compound; symmetry; system; method; remark; result
Zr4PtCu(110) surface; P4/mmm, no. 123; slab thickness = 7.0 Å; PBEsol; -; density of states within about 0.2 eV of the Fermi level 1.417 states/eV per atom
TaW3Se5Te3; Pm, no. 6; neutral Te-site vacancy (next to 3 W), 24-atom host supercell; r2SCAN+rVV10; -; density of states within about 0.4 eV of the Fermi level 0.321 states/eV per atom
CsKS; Pnma, no. 62; -; MN12-SX; -; median energy of the optical transitions 6.210 eV
ScNbSi; I4/mmm, no. 139; neutral Si-site vacancy, 30-atom cell, chemical potentials of the pure elements; HSE06; doubtful: it includes the strain energy of another functional's geometry; formation energy 3.19 eV